DFT results

harmonic transition-state theory on optB88-vdW//rev-vdW-DF2 gives the splitting of surface-bound SiH into adsorbed hydrogen and silicon atoms on Ru(0001) (remark: the same calculation in rev-vdW-DF2 missed its lab check on barriers) a log10 of the forward rate constant in s⁻¹ (200 °C) of 12.0, a log10 of the forward rate constant in s⁻¹ (300 °C) of 12.2, a log10 of the forward rate constant in s⁻¹ (400 °C) of 12.4 and a log10 of the backward rate constant in s⁻¹ (300 °C, per site at unit coverages) of 10.7.
harmonic transition-state theory on r2SCAN+rVV10//rev-vdW-DF2 predicts that the dissociation of adsorbed Mo(C2H5)F4 into adsorbed Mo(C2H4)F4 and H on Mo(110) (remark: the same calculation in rev-vdW-DF2 missed its lab check on barriers) has a log10 of the forward rate constant in s⁻¹ (200 °C) of 10.0, a log10 of the forward rate constant in s⁻¹ (300 °C) of 10.5, a log10 of the forward rate constant in s⁻¹ (400 °C) of 10.9 and a log10 of the backward rate constant in s⁻¹ (300 °C, per site at unit coverages) of 2.1.